Calculated properties

Within DFT-r2SCAN, AgNbWO6 (space group P-31c) is found to have a hole effective mass m_h* in the (001) plane of 1.5 m0 and a hole effective mass along the c axis of 0.84 m0.
Within r2SCAN+U, Ba2CoTiO6 (space group C2/m) is found to have a hole effective mass along the b axis of 3.8 m0, a m_h at 4° to [100] of 4.6 m0 and a hole effective mass at 4° from the c* axis of 7.1 m0.
Within r2SCAN+rVV10, Rb2PbUTe4 (space group P2/m) is found to have a hole effective mass along the b axis of 0.44 m0 and a [101] hole mass of 22 m0.
Tl3YAc2S6 (space group C2/m) was studied in r2SCAN+rVV10, where its out-of-plane hole effective mass (⊥ ab) equals 0.26 m0, its m_h* along a equals 0.56 m0 and its hole effective mass along the b axis equals 0.57 m0.
Gd2GeCl2 (space group P-3m1) was studied in r2SCAN+rVV10, where its hole effective mass m_h* in the (001) plane equals 0.91 m0 and its hole effective mass along the c axis equals 22 m0.
KNiRuCl6 (space group P312) was studied in r2SCAN+U+rVV10, where its hole effective mass m_h* in the (001) plane equals 9.1 m0 and its hole effective mass along the c axis equals 26 m0.
Within DFT-r2SCAN, Ca5Al2As6 (space group Pbam) is found to have a hole effective mass along the c axis of 0.21 m0, a hole effective mass along the b axis of 1.6 m0 and a m_h* along a of 35 m0.
Within DFT-r2SCAN, CaZnHf2N4 (space group Cmcm) is found to have a m_h* along a of 0.69 m0, a hole effective mass along the c axis of 0.75 m0 and a hole effective mass along the b axis of 1.9 m0.
Within r2SCAN+U, K2NaCo2F7 (space group C2) is found to have a hole effective mass along the b axis of 17 m0 and a hole effective mass along the c axis of 21 m0.
1T-stannic selenide was studied in r2SCAN+rVV10, where its hole effective mass m_h* in the (001) plane equals 1.1 m0 and its hole effective mass along the c axis equals 0.65 m0.
Cs2ZnTiSe4 (space group Fddd) was studied in r2SCAN+rVV10, where its m_h* along a equals 1.0 m0 and its hole effective mass along the b axis equals 1.3 m0.
Within DFT-r2SCAN, Ba3Ti4Ta4O21 (space group C2/c) is found to have a m_h at 2° to [100] of 3.0 m0, a hole effective mass along the b axis of 3.1 m0 and a hole effective mass at 2° from the c* axis of 21 m0.
La2Cu2O2TeS (space group P4mm) was studied in DFT-r2SCAN, where its hole effective mass m_h* in the (001) plane equals 0.50 m0 and its hole effective mass along the c axis equals 3.4 m0.
Within DFT-r2SCAN, CsNdP4O12 (space group P21) is found to have a hole effective mass along the b axis of 9.0 m0 and a m_h at 3° to [100] of 22 m0.
C10H16BrCuN4Se2 (space group C2/c) was studied in r2SCAN+rVV10, where its hole effective mass along the b axis equals 2.2 m0.
Within r2SCAN+U+rVV10, Cs4KCr3Cl12 (space group I4/mmm) is found to have a hole effective mass m_h* in the (001) plane of 0.34 m0 and a hole effective mass along the c axis of 2.2 m0.